Simulation summary

Q: What does hybrid DFT (HSE06) give for C substituting for Y in monoclinic YAl3N4 in Cm, No. 8 (ordered alloy) (remark: the host's gap may be too narrow; this method missed its lab check)?
A: The (−/+) level relative to the valence band maximum is 2.96 eV and the (−/+) level's depth below the conduction band minimum is 0.78 eV.

Task: estimate the hybrid DFT (HSE06) result for interstitial N in β-Ga2O3 in C2/m (net spin 1 μB at charge +4 and 0 μB at charge +3) (remark: the same atoms are lower as another defect).
Answer: (3+/4+) level relative to the valence band maximum 0.45 eV and (3+/4+) level's depth below the conduction band minimum 3.76 eV

Q: What does G0W0 from r2SCAN + r2SCAN relaxation energies give for Mo substituting for Ti in tetragonal PbTiO3 in P4mm, No. 99 (remark: less sure for a partly filled d or f shell; the host's gap is unsure; not converged with the cell's size; not checked against measurements)?
A: The (+/2+) level relative to the valence band maximum is 2.04 eV.

Task: estimate the r2SCAN with HSE06 band edges result for Ga substituting for Sr in cubic SrTiO3 (remark: the host's gap is unsure; this method missed its lab check).
Answer: (−/+) level relative to the valence band maximum 2.87 eV and (−/+) level's depth below the conduction band minimum 0.46 eV